DFT results

Task: estimate the r2SCAN result for InP (F-43m) (biaxial tension, ε_xx = ε_yy, σ_zz = 0, z ⊥ (111)).
Answer: interatomic distance of the most elongated In-P neighbor pair at 0% applied biaxial strain 2.558 Å, interatomic distance of the most elongated In-P neighbor pair at 0.8% applied biaxial strain 2.570 Å, interatomic distance of the most elongated In-P neighbor pair at 2% applied biaxial strain 2.589 Å, interatomic distance of the most elongated In-P neighbor pair at 4% applied biaxial strain 2.623 Å, interatomic distance of the most elongated In-P neighbor pair at 6% applied biaxial strain 2.661 Å and interatomic distance of the most elongated In-P neighbor pair at 8% applied biaxial strain 2.700 Å